DFT results

crystal; symmetry; case; method; remark; result
HfZrPtS6; P3m1; neutral S vacancy (site 6 of 6), 36-atom cell; r2SCAN+D3(BJ); doubtful: the moment doesn't fit the electron count, so bands are partly filled on this k-mesh; "total magnetization of the cell 1.875 μ_B; largest local magnetic moment (spin contribution) 0.238 μ_B"
SbS; P-3m1; -; r2SCAN+D3(BJ); -; "unit cell dimension a 3.948 Å; lattice constant c 22.86 Å"
In2Po5; C2/m; sheet, 1 layer; r2SCAN+D4; -; effective mass of electrons 0.20 mₑ
Nb5Ge; Cmmm; neutral Nb vacancy (site 2 of 3), 24-atom cell; r2SCAN meta-GGA; -; largest displacement magnitude among host-lattice atoms 0.139 Å
Ti4AgAl5; P4/mmm; (110) face, 8.0 Å film; r2SCAN+D3(BJ); -; surface formation energy 2.0 J m⁻²
Cu2HfTe3; P-1; Ag incorporated on the Cu sublattice (next to 1 Cu, 2 Hf and 4 Te), 1 in 8; revM11; -; "calculated maximum gap around the Fermi energy 4.944 eV; calculated ε(lowest unoccupied) − ε(highest occupied) 4.944 eV"
Ca2MgNi2O6; Amm2; -; DFT (PBEsol); -; volume per atom 11 Å3/atom
ScCoSn4; Fmmm; Zn incorporated on the Co sublattice, 1 in 4; r2SCAN meta-GGA; doubtful: the k-mesh, or the interpolation on it, may be too coarse; "unit cell dimension a 9.090 Å; cell parameter along the b axis 9.137 Å"
CoCuAl; P2_1/m; -; r2SCAN meta-GGA; -; "unit cell dimension a 3.884 Å; cell parameter along the b axis 3.129 Å; lattice constant c 6.320 Å"
Y3Ru2Au; P4/mmm; (110) face, 7.2 Å film; DFT (PBEsol); -; density of electronic states g(E) within roughly 0.2 eV on either side of the Fermi level 1.071 states/eV per atom
Ag4TeO4S; P2_13; -; SevenNet-l3i5+D3(BJ) (machine-learned potential); -; E_f -0.7 eV atom⁻¹
MgZnAl4O8; R3m; -; HSE06 hybrid DFT; -; "calculated maximum gap around the Fermi energy 5.292 eV; calculated ε(lowest unoccupied) − ε(highest occupied) 5.292 eV"
FrY2F7; Cmmm; neutral F vacancy (site 1 of 3), 30-atom cell; DFT (PBEsol); -; "total magnetization of the cell 1 μ_B; largest local magnetic moment (spin contribution) 0.053 μ_B"
Co4Ni8Cu; C2/m; -; EAM (force field); -; K_0 176 GPa
TiSn4Se10; -; sheet; HISS; -; electron affinity χ 5.6 eV
BiAsSe2Te; C2/m; -; SCAN0; -; calculated electronic band gap 1.4 eV